Formula	Space group	System	Functional	Remark	Result
Mo₂WAl	P4/mmm	-	PBEsol	-	atomic volume 15.2 A^3/atom
HfNi₂As₂	P3̄m1	(112̄0)-oriented surface, slab thickness = 7.9 Å	MS1	-	electronic DOS in a window of about ±0.2 eV centered on the Fermi energy 0.558 states/eV per atom
In₃AlAs₂Sb₂	P3m1	(112̄0)-oriented surface, slab thickness = 4.4 Å	HSE06	doubtful: it includes the strain energy of another functional's geometry	surface energy per unit area 0.32 J/m^2
C15 TiCo2	Fd-3m	La substituting for Ti, 1 in 8	HSE06	-	electronic DOS in a window of about ±0.4 eV centered on the Fermi energy 0.845 states/eV per atom
Ge	P43212	Li substituting for Ge (site 1 of 2), 1 in 48	rVV10	doubtful: it includes the strain energy of another functional's geometry	substitution energy 0.81 eV
Sc2Se3	R-3m	sheet, 1 layer	rVV10	-	energy of cleavage 0.36 J/m^2
CuAuF₅	C2/c	-	GW (G0W0 from r²SCAN)	-	calculated largest Eg near the Fermi energy 4.162 eV; calculated energy gap between occupied and unoccupied states 4.162 eV
WRu₅Al₄	P4/mmm	neutral Ru-on-W antisite (Ru_W), supercell size: 40 atoms	r²SCAN+SOC	-	electronic DOS in a window of about ±0.4 eV centered on the Fermi energy 0.657 states/eV per atom
Hf2Ta5C7	R-3m	-	MACE-MPA-0 (machine-learned potential)	-	bulk modulus 357 GPa
HfV₂B₆	P3̄1m	C on the B site (C_B), 1 in every 18 substituted	MACE-MPA-0 (machine-learned potential)	-	substitution energy 1.38 eV
LuB₁₂	Fm3̄m	-	r²SCAN+rVV10	-	electronic DOS in a window of about ±0.4 eV centered on the Fermi energy 0.071 states/eV per atom
Mg₂Sc₂Cu	I4/mmm	(110)-oriented surface, slab thickness = 6.9 Å	r2SCAN	-	mean nearest-neighbor separation 2.834 Å; film thickness t from the outermost nuclear positions 4.564 Å; shortest nearest-neighbor distance 2.639 Å